DFT results

r²SCAN gives an H atom (neighbours Zn at 1.66 Å (which has 3 O), Zn at 1.69 Å (3 O); nearest O at 2.78 and 2.81 Å) at an O vacancy holding one H (charge 0; as H on metal; the missing O was bonded to 1 In and 3 Zn; nearest metals Zn at 1.9 Å, Zn at 2.1 Å, Zn at 2.3 Å, In at 2.5 Å and Ga at 3.7 Å) in amorphous InGaZnO<sub>4</sub> quenched at 270 K/ps (remark: a learned potential made the glass; the structure isn't a minimum in HSE06; this form is never the stable one in HSE06) a net s spin on the atom (in its PAW sphere) of 0.007 electrons.
LAK on r²SCAN geometries gives an In atom (neighbours O at 2.10, 2.12, 2.15, 2.18 and 2.23 Å; nearest metal In at 3.04 Å; 2.2 Å from the defect) at an O vacancy with one H 3.6 Å away (charge 0; as H on metal; the missing O was bonded to 4 In; the metals nearest to the vacant site are In at 2.0 Å, In at 2.2 Å, In at 2.4 Å, In at 2.5 Å and In at 3.5 Å) in amorphous oxide of In and Zn in the atomic ratio 5:1 (remark: a learned potential made the glass; it may ionize in a larger cell; this form is never the stable one in HSE06) a net s spin on the atom (in its PAW sphere) of 0.027 electrons, a net p spin on the atom (in its PAW sphere) of 0.031 electrons and a net d spin on the atom (in its PAW sphere) of 0.010 electrons.